compound & symmetry & case & method & remark & result \\
\hline
VNiGe & P-6m2 & under +4.5% shear between [0001] and [1-100] & LDA & - & density of states within about 0.2 eV of the Fermi level 1.049 states/eV per atom; mean Fermi velocity 1.839 10⁵ m/s \\
CuAl3P2S2 & P-4m2 & using the CuAl3P2Se2 cell parameters & PBEsol+U+SOC & - & bulk modulus 58 GPa \\
Cs8SeSTe2 & P2/m & - & SCAN+rVV10 & doubtful & hole mass (harmonic mean over directions) 2.285 m_e \\
Al2CrTeO8 & Cmmm & - & r2SCAN & - & largest spin moment on one atom 2.138 μB \\